Computed values

| Crystal | Space group | System | Theory | Remark | Result |
|---|---|---|---|---|---|
| ZrN | Fm3̄m | silicon on a nitrogen site at a coherent twin boundary on (111) passing through the cation plane | r²SCAN | not checked against measurements; the reference site may not be converged | segregation energy at the site closest to the fault plane (negative = bound) -0.424 eV; Δγ per 1% of sites (dilute random solution estimate) -5.6 mJ/m² |
| first intermediate in the aqueous cleavage of the Sc-O bond of Sc(OH)2(H2O)-OSi(OH)3 (a cluster model of a silicate of Sc) by F⁻ | - | 3 further explicit waters, etchant at 1 mol/L, a path on which the metal first binds the new group; at this point: with the bond whole and a new group other than water on the metal | B3LYP-D4/C-PCM | - | d(Sc–O) for the bond to the leaving group 2.099 Å; interatomic distance between Sc and F in the new bond 1.977 Å; angle subtended at the central atom by the added group and the leaving group 164 ° |
| B-Nb2O5 | C2/c | Pb on Nb's site | DD-RSH-CAM | - | nearest-neighbour Pb–O distance, charge state -3 2.26 Å; Pb displacement from the ideal lattice site, charge state -3 0.31 Å |
| reaction Ni(tmeda)(C2H5)Cl* → Ni(tmeda)Cl* + C2H5* on Al-terminated Ni2Al3(10-11) | - | tmeda: tetramethylethylenediamine | rev-vdW-DF2 | - | transition-state Ni–C bond length for the bond being broken 3.22 Å; magnitude of the TS imaginary frequency with the slab atoms held fixed 155 1/cm; Bader charge on the adsorbate in the transition state (net) -2.69 e; zero-point energy correction to the forward activation energy -0.02 eV |
| pristine monoclinic HfO₂(001) | - | C atom (bonded to 3 H and Si, and to Hf of the surface) of intact adsorbed SiMe3(NHSiMe3), surface coverage 0.95 nm⁻² | r²SCAN+rVV10 | the surface is metastable, as it has a lower form; at best metastable, as a reacted form is lower; a bond of the surface opens | bond length d(C-H) 1.10 Å; bond length d(C-Si) 1.93 Å; interatomic distance of the C-Hf bond (adsorbate to substrate) 2.55 Å; vertical offset Δz from the highest non-H atom of the pre-adsorption surface 1.1 Å |
| zinc blende Zn0.67Mg0.33O with Ge on 4.17% of the cation sites and compensating vacancies on 4.17% of the cation sites | - | stress-free, one quasi-random Zn28Mg16Ge2O48 cell | GGA-PBEsol | not checked against measurements | unit-cell parameter a 4.564 Å |
| O vacancy with added H and F near the interface of orthorhombic Hf0.5Zr0.5O2(100) on amorphous SiO2 | - | 0.7 Å from interface 1, on the orthorhombic Hf₀.₅Zr₀.₅O₂ side | r²SCAN | one site in one model; this method missed its lab check | d(O-H), q = +2 0.970 Å; harmonic ν(O-H) at charge state +2 3696 1/cm; O-H stretching-mode wavenumber including anharmonicity, charge state +2 3521 1/cm; harmonic ν̃(O–D) for defect charge +2 2691 1/cm; anharmonic O-D stretch wavenumber at charge state +2 2597 1/cm |
| aqueous cleavage of the Si-B bond of SiH2(OH)-BH3⁻ (a cluster model of boron-doped silicon) by HF with H3O⁺ | - | 3 additional explicit water molecules, 1 M preassociated etchant, direct pathway without adduct formation | ωB97M-V/C-PCM//B3LYP-D4 | this method missed its lab check; the change with temperature is unreliable | log10 of the per-bond transition state theory rate in s⁻¹ at 80 °C with 1 M preformed etchant complex 3.6 |